Computed values

At the GGA-PBEsol level, a neutral Ta vacancy (next to 12 Fe, 1 Mg and 3 Ta) in MgTa3Fe8 in P3m1 (36-atom cell) shows a mean radial shift ⟨Δr⟩ of the defect's first neighbours (negative if inward) of -0.035 Å and a largest displacement magnitude among host-lattice atoms of 0.221 Å.

At the r²SCAN level, a neutral vacancy on the P sublattice (V<sub>P</sub>) (next to 3 Al and 1 Ga) in hexagonal Al<sub>2</sub>GaP<sub>3</sub> in P6<sub>3</sub>mc (36-atom cell) shows a mean radial shift ⟨Δr⟩ of the defect's first neighbours (negative if inward) of -0.161 Å and a largest displacement magnitude among host-lattice atoms of 0.193 Å.

According to r²SCAN, neutral antisite Mg on the Al sublattice (Mg<sub>Al</sub>) in cubic Al<sub>4</sub>MgCa in F-43m (48-atom cell) has a mean radial shift ⟨Δr⟩ of the defect's first neighbours (negative if inward) of 0.062 Å and a largest displacement magnitude among host-lattice atoms of 0.088 Å.

At the GGA-PBEsol level, a neutral vacancy on the La sublattice (V<sub>La</sub>) in L12 lanthanum tristannide in Pm-3m (32-atom cell) shows a mean radial shift ⟨Δr⟩ of the defect's first neighbours (negative if inward) of -0.144 Å and a largest displacement magnitude among host-lattice atoms of 0.144 Å.

According to r²SCAN, a neutral vacancy on the La sublattice (V<sub>La</sub>) (14-fold site) in orthorhombic Pd<sub>2</sub>Pt<sub>2</sub>La<sub>3</sub>Ge<sub>4</sub> in Immm (33-atom cell) has a mean radial shift ⟨Δr⟩ of the defect's first neighbours (negative if inward) of -0.010 Å and a largest displacement magnitude among host-lattice atoms of 0.075 Å.

At the GGA-PBEsol level, a neutral Zn vacancy (6-fold site) in Ba2Zn3In2 in C2/m (28-atom cell) shows a mean radial shift ⟨Δr⟩ of the defect's first neighbours (negative if inward) of -0.118 Å and a largest displacement magnitude among host-lattice atoms of 0.189 Å.

At the GGA-PBEsol level, neutral antisite Mn on the Pd sublattice (Mn<sub>Pd</sub>) (site 3 of 3) in orthorhombic Pd<sub>5</sub>Mn in Amm2 (36-atom cell) shows a mean radial shift ⟨Δr⟩ of the defect's first neighbours (negative if inward) of -0.015 Å and a largest displacement magnitude among host-lattice atoms of 0.081 Å.

At the r²SCAN level, a neutral vacancy on the Ca sublattice (V<sub>Ca</sub>) (next to 6 Cu and 6 P) in trigonal Zn<sub>2</sub>Cu<sub>2</sub>Ca<sub>3</sub>P<sub>4</sub> in P-3m1 (33-atom cell) shows a mean radial shift ⟨Δr⟩ of the defect's first neighbours (negative if inward) of -0.005 Å and a largest displacement magnitude among host-lattice atoms of 0.052 Å.

According to GGA-PBEsol, neutral antisite Co on the La sublattice (Co<sub>La</sub>) in hexagonal NiCoLa in P-6m2 (24-atom cell) has a mean radial shift ⟨Δr⟩ of the defect's first neighbours (negative if inward) of -0.080 Å and a largest displacement magnitude among host-lattice atoms of 0.227 Å.

At the r²SCAN level, a neutral vacancy on the Ta sublattice (V<sub>Ta</sub>) in monoclinic WTaSi<sub>4</sub> in C2/m (36-atom cell) shows a mean radial shift ⟨Δr⟩ of the defect's first neighbours (negative if inward) of -0.064 Å and a largest displacement magnitude among host-lattice atoms of 0.138 Å.

At the r²SCAN level, neutral antisite Fe on the Be sublattice (Fe<sub>Be</sub>) (12-fold site) in tetragonal FeBe<sub>12</sub> in I4/mmm (52-atom cell) shows a mean radial shift ⟨Δr⟩ of the defect's first neighbours (negative if inward) of 0.020 Å and a largest displacement magnitude among host-lattice atoms of 0.138 Å.

At the GGA-PBEsol level, a neutral vacancy on the Fe sublattice (V<sub>Fe</sub>) (7-fold site) in rhombohedral NiFe<sub>8</sub>Y<sub>3</sub> in R-3m (36-atom cell) shows a mean radial shift ⟨Δr⟩ of the defect's first neighbours (negative if inward) of 0.037 Å and a largest displacement magnitude among host-lattice atoms of 0.166 Å.